the reaction AlH2I* → AlHI* + H* on Al-terminated D023-ZrAl3(110) / harmonic transition-state theory on rev-vdW-DF2 (remark: this method missed its lab check on barriers) / log₁₀ of the forward rate constant kf (s⁻¹) at 200 °C 9.8 / log₁₀ of the forward rate constant kf (s⁻¹) at 300 °C 10.5 / log₁₀ of the forward rate constant kf (s⁻¹) at 400 °C 11.0 / lg(k_rev/s⁻¹) at 300 °C, site-normalised, unit coverages 11.7 / log10 of the fraction of gas-phase collisions with the surface that lead to reaction at 300 °C 0.0
formation of C2H5* and H* from adsorbed C2H6 on (010)-oriented ScSi with Sc/Si surface termination (Miller indices for c < a < b) / harmonic transition-state theory on r2SCAN+rVV10//rev-vdW-DF2 (remark: the same calculation in rev-vdW-DF2 missed its lab check on barriers) / log₁₀ of the forward rate constant kf (s⁻¹) at 200 °C 1.0 / log₁₀ of the forward rate constant kf (s⁻¹) at 300 °C 2.8 / log₁₀ of the forward rate constant kf (s⁻¹) at 400 °C 4.1 / lg(k_rev/s⁻¹) at 300 °C, site-normalised, unit coverages 1.9 / log10 of the fraction of gas-phase collisions with the surface that lead to reaction at 300 °C -8.5
reaction Mo((CH3)3CN)2(N(CH3)2)2* → Mo((CH3)3CN)2(N(CH3)2)* + N(CH3)2* on Mo(321) precovered with 1.8 (CH3)3CN per nm², 1.67 nm² cell / harmonic transition-state theory on optB88-vdW//rev-vdW-DF2 (remark: the same calculation in rev-vdW-DF2 missed its lab check on clean surfaces' barriers; it may split as it lands; may be too fast, as any rise to the separated fragments isn't counted) / log₁₀ of the forward rate constant kf (s⁻¹) at 200 °C 7.3 / log₁₀ of the forward rate constant kf (s⁻¹) at 300 °C 8.1 / log₁₀ of the forward rate constant kf (s⁻¹) at 400 °C 8.6
the reaction TiCpCl3* → TiCpCl2* + Cl* on Si-terminated C54-TiSi2(111) precovered with 3.3 (Cp) per nm², 1.82 nm² cell / harmonic transition-state theory on optB88-vdW//rev-vdW-DF2 (remark: the same calculation in rev-vdW-DF2 missed its lab check on clean surfaces' barriers; only an estimate, as no saddle converged; may be too fast, as any rise to the separated fragments isn't counted) / log₁₀ of the forward rate constant kf (s⁻¹) at 200 °C 1.3 / log₁₀ of the forward rate constant kf (s⁻¹) at 300 °C 3.4 / log₁₀ of the forward rate constant kf (s⁻¹) at 400 °C 4.8 / log10(reaction probability per collision from the gas) at 300 °C, site blocking by the layer ignored -6.8
the reaction Al(CH3CH(CH2)CH3)(Me-amd)* → Al(Me-amd)* + CH3CH(CH2)CH3* on Al/Cu-terminated η2-CuAl(001) (axes b < c < a), Me-amd: N,N'-dimethylacetamidinate / harmonic transition-state theory on rev-vdW-DF2 (remark: this method missed its lab check on barriers; a much lower path may exist) / log₁₀ of the forward rate constant kf (s⁻¹) at 200 °C -0.8 / log₁₀ of the forward rate constant kf (s⁻¹) at 300 °C 2.3 / log₁₀ of the forward rate constant kf (s⁻¹) at 400 °C 4.4 / lg(k_rev/s⁻¹) at 300 °C, site-normalised, unit coverages 6.9
dissociation of adsorbed IrF6 into adsorbed IrF5 and adsorbed F on the Si-terminated (011) surface of IrSi (b < a < c setting) precovered with 7.6 Si per nm², 1.57 nm² cell / harmonic transition-state theory on RPBE//rev-vdW-DF2 (remark: the surface itself rearranges; an adsorbed state may be short-lived; it may split as it lands; may be too fast, as any rise to the separated fragments isn't counted; further bonds break past the saddle) / log₁₀ of the forward rate constant kf (s⁻¹) at 200 °C 12.2 / log₁₀ of the forward rate constant kf (s⁻¹) at 300 °C 12.3 / log₁₀ of the forward rate constant kf (s⁻¹) at 400 °C 12.5
reaction Hf(MeCp)(NH2)* → Hf(MeCp)* + NH2* on Hf/N-terminated HfN(100) / harmonic transition-state theory on optB88-vdW//rev-vdW-DF2 (remark: the same calculation in rev-vdW-DF2 missed its lab check on barriers) / log₁₀ of the forward rate constant kf (s⁻¹) at 200 °C -2.2 / log₁₀ of the forward rate constant kf (s⁻¹) at 300 °C 0.4 / log₁₀ of the forward rate constant kf (s⁻¹) at 400 °C 2.3 / lg(k_rev/s⁻¹) at 300 °C, site-normalised, unit coverages 10.7
cyclo[CH(O)CH2CH2CHCHCH2CH2CH](ads) + O(ads) → cyclo[CCH(O)CH2CH2CHCHCH2CH2](ads) + OH(ads) on Rh(100) / harmonic transition-state theory on r2SCAN+rVV10//rev-vdW-DF2 (remark: the same calculation in rev-vdW-DF2 missed its lab check on barriers) / log10 of the forward rate constant in s⁻¹ at 200 °C, per site at unit coverages 3.4 / log10 of the forward rate constant in s⁻¹ at 300 °C, per site at unit coverages 5.1 / log10 of the forward rate constant in s⁻¹ at 400 °C, per site at unit coverages 6.3 / lg(k_rev/s⁻¹) at 300 °C, site-normalised, unit coverages -0.5
the reaction Rh(PF3)* → Rh* + PF3* on Al/Rh-terminated RhAl(110) precovered with 11.9 Al per nm², 1.01 nm² cell / harmonic transition-state theory on rev-vdW-DF2 (remark: this method missed its lab check on clean surfaces' barriers) / log₁₀ of the forward rate constant kf (s⁻¹) at 200 °C 6.2 / log₁₀ of the forward rate constant kf (s⁻¹) at 300 °C 7.5 / log₁₀ of the forward rate constant kf (s⁻¹) at 400 °C 8.4 / lg(k_rev/s⁻¹) at 300 °C, site-normalised, unit coverages 11.6
F-transfer step from adsorbed BHF2 to the Pt(111) surface, BHF2* → BHF* + F* / harmonic transition-state theory on rev-vdW-DF2 (remark: this method missed its lab check on barriers; only an estimate, as no saddle converged; further bonds break past the saddle) / log₁₀ of the forward rate constant kf (s⁻¹) at 200 °C -0.9 / log₁₀ of the forward rate constant kf (s⁻¹) at 300 °C 1.4 / log₁₀ of the forward rate constant kf (s⁻¹) at 400 °C 3.1 / log10 of the fraction of gas-phase collisions with the surface that lead to reaction at 300 °C -12.3
reaction Al(CH3CH(CH2)CH3)(Me-amd)* → Al(Me-amd)* + CH3CH(CH2)CH3* on Al-terminated NiAl(100), Me-amd: N,N'-dimethylacetamidinate / harmonic transition-state theory on r2SCAN+rVV10//rev-vdW-DF2 (remark: the same calculation in rev-vdW-DF2 missed its lab check on barriers) / log₁₀ of the forward rate constant kf (s⁻¹) at 200 °C -5.4 / log₁₀ of the forward rate constant kf (s⁻¹) at 300 °C -2.1 / log₁₀ of the forward rate constant kf (s⁻¹) at 400 °C 0.2 / lg(k_rev/s⁻¹) at 300 °C, site-normalised, unit coverages -2.6
elementary step Co(CO)2* → Co(CO)* + CO* on CoAl(110) with mixed Al/Co termination / harmonic transition-state theory on rev-vdW-DF2 (remark: this method missed its lab check on barriers; a ligand is bound by another atom than usual) / log₁₀ of the forward rate constant kf (s⁻¹) at 200 °C 7.1 / log₁₀ of the forward rate constant kf (s⁻¹) at 300 °C 8.1 / log₁₀ of the forward rate constant kf (s⁻¹) at 400 °C 8.9
the reaction MoCl5* + SiH3* → MoCl4* + SiH3Cl* on Mo/Si-terminated tetragonal MoSi2(110) / harmonic transition-state theory on optB88-vdW//rev-vdW-DF2 (remark: the same calculation in rev-vdW-DF2 missed its lab check on barriers) / log10 of the forward rate constant in s⁻¹ at 200 °C, per site at unit coverages 6.3 / log10 of the forward rate constant in s⁻¹ at 300 °C, per site at unit coverages 7.4 / log10 of the forward rate constant in s⁻¹ at 400 °C, per site at unit coverages 8.2 / lg(k_rev/s⁻¹) at 300 °C, site-normalised, unit coverages 3.6
the reaction CH3CHCH* → CH3CCH* + H* on Ni/Si-terminated NiSi(010) (axes b < a < c) / harmonic transition-state theory on optB88-vdW//rev-vdW-DF2 (remark: the same calculation in rev-vdW-DF2 missed its lab check on barriers) / log₁₀ of the forward rate constant kf (s⁻¹) at 200 °C 7.0 / log₁₀ of the forward rate constant kf (s⁻¹) at 300 °C 8.1 / log₁₀ of the forward rate constant kf (s⁻¹) at 400 °C 8.8 / lg(k_rev/s⁻¹) at 300 °C, site-normalised, unit coverages 5.8
reaction Co(tmeda)Cl2* → Co(tmeda)Cl* + Cl* on Si-terminated CoSi2(111) precovered with 2.7 N(CH3)2 per nm², 1.49 nm² cell, tmeda: tetramethylethylenediamine / harmonic transition-state theory on r2SCAN+rVV10//rev-vdW-DF2 (remark: the same calculation in rev-vdW-DF2 missed its lab check on clean surfaces' barriers; a bond is so stretched that an adsorbate may be little more than its pieces; includes a transfer of charge that depends on the cell, and is probably overstated; only an estimate, as no saddle converged; may be too fast, as any rise to the separated fragments isn't counted) / log₁₀ of the forward rate constant kf (s⁻¹) at 200 °C 9.0 / log₁₀ of the forward rate constant kf (s⁻¹) at 300 °C 9.5 / log₁₀ of the forward rate constant kf (s⁻¹) at 400 °C 9.8
fragmentation of surface-bound Ir(CH2CHCH2)3 into surface-bound Ir(CH2CHCH2)2 and CH2CHCH2 on the (111) face of iridium initially covered by 1.9 CH2CHCH2/nm², 1.61 nm² cell / harmonic transition-state theory on r2SCAN+rVV10//rev-vdW-DF2 (remark: the same calculation in rev-vdW-DF2 missed its lab check on clean surfaces' barriers; may be too fast, as any rise to the separated fragments isn't counted) / log₁₀ of the forward rate constant kf (s⁻¹) at 200 °C 6.3 / log₁₀ of the forward rate constant kf (s⁻¹) at 300 °C 7.6 / log₁₀ of the forward rate constant kf (s⁻¹) at 400 °C 8.5